- Y3Cu3AlIn2 [#38]: DFT-r2SCAN average distance between Al and its 12 nearest neighbours 3.022 Å
- Cu10AlZn3Ga2 [Amm2]: DFT-PBEsol average distance between Al and its 12 nearest neighbours 2.602 Å
- Fe12Al3Ga [#44]: DFT-PBEsol average distance between Al and its 12 nearest neighbours 2.561 Å
- Ag6Cu3Al2In [C2/m]: DFT-r2SCAN average distance between Al and its 12 nearest neighbours 2.799 Å, average distance between In and its 12 nearest neighbours 2.845 Å
- Co5Al2Ga4 [#44]: DFT-r2SCAN average distance between Al and its 12 nearest neighbours 2.600 Å
- Zn8AlGa [C2/m]: DFT-PBEsol average distance between Al and its 12 nearest neighbours 2.785 Å, average distance between Ga and its 12 nearest neighbours 2.792 Å
- Ag8Al3Ga3 [Pm]: DFT-r2SCAN average distance between Al and its 12 nearest neighbours 2.857 Å, average distance between Ga and its 12 nearest neighbours 2.863 Å
- TiAl3Cu12 [#42]: DFT-r2SCAN average distance between Al and its 12 nearest neighbours 2.580 Å